DFT results

W₄LaO₁₂ (space group Im-3m, #229) by r2SCAN+U -> Js 0.032 T, spin polarization ratio at the Fermi level 9 %
BiLi₃I₆ (space group C2, #5) by r2SCAN shifted to the HSE06 gap with spin–orbit coupling -> 589 nm index of refraction with vibration direction nearly normal to (001) 2.72, RI at 589 nm (vibration direction 7° from a) 2.79, refractive index at 589 nm for light polarized along b 2.82
SnGaAg (space group Cm, #8) by r2SCAN meta-GGA -> volume-normalized absorption cross section of a small nanosphere in water (400–700 nm) 7.2 μm²/μm³, volume-normalized absorption cross section of a small nanosphere in water (700–1350 nm) 1.9 μm²/μm³
AgGa14Al (space group P4/mmm) by r2SCAN meta-GGA -> N_4d(EF) of Ag in states/(eV·Ag atom) 0.062, N_4s(EF) of Ga in states/(eV·Ga atom) 0.11, N_4p(EF) of Ga in states/(eV·Ga atom) 0.22, N_3p(EF) of Al in states/(eV·Al atom) 0.21
Cu₂CsSbCl₆ (space group R-3, #148) by r2SCAN with spin–orbit coupling -> r2SCAN gap with SOC 2.09 eV
Ag3Au4Ga (space group I4/mmm) by r2SCAN meta-GGA -> nearest-neighbour Ag–Au distance 2.85 Å, nearest-neighbour Au–Ga distance 2.85 Å
MnPbTl₂O₆ (space group R3, #146) by r2SCAN shifted to the HSE06 gap -> calculated energy difference ΔE (absorption onset minus band gap) 0.17 eV, lowest photon energy with direct absorption coefficient α_dir ≥ 10 μm⁻¹ 1.93 eV, α at 589 nm (direct transitions only) 18 per μm, ideal solar cell efficiency for a 0.5 μm thick absorber with direct absorption only 26.4 %
Li4Y3USe8 (space group R-3m) by r2SCAN meta-GGA -> magnetic moment per atom 0.0 μ_B/atom
C₂₄H₃₄N₂O₁₂ (space group P-1, #2) by r2SCAN+rVV10 -> electron effective mass for density of states calculations 9.5 m_0, effective density of states in the conduction band at 300 K 7.3e+20 cm^-3, CB1–CB2 separation 0.04 eV, effective mass (holes) 9.7 m_0, hole DOS effective mass 11 m_0, NV (300 K) 8.9e+20 cm^-3
Fe₈Mo₃Ta (space group P3m1, #156) by r2SCAN meta-GGA (remark: metallic, and in good metals electrons carry most of the heat) -> B/G 1.84, longitudinal acoustic velocity 6.06 km s⁻¹, shear sound velocity 3.40 km s⁻¹, average sound speed v_avg 3.79 km s⁻¹, θ_Debye 477 K, minimum lattice thermal conductivity κ_min 1.3 W m-1 K-1
AlGaFe₃ (space group R-3m, #166) by r2SCAN meta-GGA -> EFG tensor eigenvalue Vzz for Fe -4.32 ×10²¹ V/m², Fe-site field-gradient asymmetry parameter 0.32, EFG tensor eigenvalue Vzz for Ga -13.9 ×10²¹ V/m², Ga-site field-gradient asymmetry parameter 0.00, absolute value of the nuclear quadrupole coupling constant of gallium 57.5 MHz, highest nuclear quadrupole resonance frequency of gallium 28.7 MHz
CaPtCuGe2 (space group I-4m2) by r2SCAN meta-GGA -> volume-normalized absorption cross section of a small nanosphere in water (400–700 nm) 24 μm²/μm³, volume-normalized absorption cross section of a small nanosphere in water (700–1350 nm) 7.7 μm²/μm³
LaNi3Si2 (space group P63/mmc) by r2SCAN meta-GGA -> elastic tensor component C11 207 GPa, elastic tensor component C12 153 GPa, elastic tensor component C13 75.1 GPa, elastic tensor component C33 207 GPa, elastic tensor component C44 54.0 GPa
Cs₅AtBr₄ (space group Immm, #71) by r2SCAN+rVV10 -> mean Bader charge on cesium atoms 0.83 e, mean Bader charge on astatine atoms -0.77 e, mean Bader charge on bromine atoms -0.84 e
Li₂FeVP₂O₁₀H₂ (space group P-1, #2) by r2SCAN+U -> atomic volume 10 Å³/atom
Al₅GaZn₆ (space group Cmmm, #65) by r2SCAN meta-GGA -> nearest-neighbour Zn–Al distance 2.77 Å, nearest-neighbour Ga–Al distance 2.79 Å
SrLa2Ag2 (space group Cmcm) by r2SCAN meta-GGA -> ε2^inter(0.5 eV) 83, ε2^inter(0.75 eV) 54, ε2^inter(1 eV) 36, ε2^inter(1.25 eV) 27, ε2^inter(1.5 eV) 19, ε2^inter(2 eV) 11
Al₃Co₇ (space group C2/m, #12) by r2SCAN meta-GGA -> atomic volume 11 Å³/atom
Ir₉Y₂Sr (space group R-3m, #166) by r2SCAN meta-GGA -> CIE L* 84, CIELAB red-green coordinate a* 0.00, CIE 1976 b* coordinate 4, CIELAB chroma C* 4
Mo₄W₄V₃ (space group C2/m, #12) by r2SCAN meta-GGA -> volume-normalized absorption cross section of a small nanosphere in water (400–700 nm) 10 μm²/μm³, volume-normalized absorption cross section of a small nanosphere in water (700–1350 nm) 3.8 μm²/μm³
CsCO₂N₅ (space group C2/c, #15) by r2SCAN shifted to the HSE06 gap -> n(589 nm) at 52° from c 1.64, refractive index at 589 nm for light polarized along b 1.76, RI at 589 nm (vibration direction 37° from a) 1.84
CuRh₂Y₃ (space group P-3m1, #164) by r2SCAN meta-GGA -> elastic tensor component C11 152 GPa, elastic tensor component C12 74.6 GPa, elastic tensor component C13 77.4 GPa, elastic tensor component C33 148 GPa, elastic tensor component C44 44.4 GPa, elastic tensor component C14 5.5 GPa
ScAl (space group Pbcm) by r2SCAN meta-GGA -> magnetic moment per atom 0.1 μ_B/atom
CoSbTe (space group P2₁3, #198) by r2SCAN shifted to the HSE06 gap -> α at 589 nm (direct transitions only) 49 per μm, ideal solar cell efficiency for a 0.5 μm thick absorber with direct absorption only 26.5 %
KPbRhO4 (space group Imma) by r2SCAN meta-GGA -> average atomic basin volume of potassium from Bader analysis 19.6 Å^3, average atomic basin volume of lead from Bader analysis 18.1 Å^3, average atomic basin volume of rhodium from Bader analysis 12.2 Å^3, average atomic basin volume of oxygen from Bader analysis 13.8 Å^3
Pt3ZnB (space group R-3m) by r2SCAN meta-GGA -> optical dielectric constant (real part, 633 nm) 1.7, imaginary part of the dielectric function at 633 nm 24
LaPd15Bi4 (space group P4/mmm) by r2SCAN meta-GGA -> N_5d(EF) of La in states/(eV·La atom) 0.23, N_4f(EF) of La in states/(eV·La atom) 0.031, N_4d(EF) of Pd in states/(eV·Pd atom) 0.38, N_6s(EF) of Bi in states/(eV·Bi atom) 0.044, N_6p(EF) of Bi in states/(eV·Bi atom) 0.79
P₂O₃F₄ (space group Pcca, #54) by r2SCAN+rVV10 -> EFG tensor eigenvalue Vzz for P -7.66 ×10²¹ V/m², P-site field-gradient asymmetry parameter 0.09
PuCaCsF₆ (space group Imma, #74) by r2SCAN+U -> size of the spin moment per plutonium atom with spin-orbit interaction included 4.22 μ_B, total spin magnetic moment with spin-orbit coupling 4.86 μB per formula unit
InAu₂Mg₃ (space group P4/mmm, #123) by r2SCAN meta-GGA -> DOS(EF) (with SOC) 0.30 per eV per atom
NHS₇ (space group Pnma, #62) by r2SCAN+rVV10 -> energy separation ΔE to the next valence band 0.00 eV
Sr2Pt5Ge3 (space group Ibam) by r2SCAN meta-GGA -> EFG tensor eigenvalue Vzz for Sr -2.92 ×10²¹ V/m², Sr-site field-gradient asymmetry parameter 0.64, absolute value of the nuclear quadrupole coupling constant of strontium 21.5 MHz, highest nuclear quadrupole resonance frequency of strontium 3.46 MHz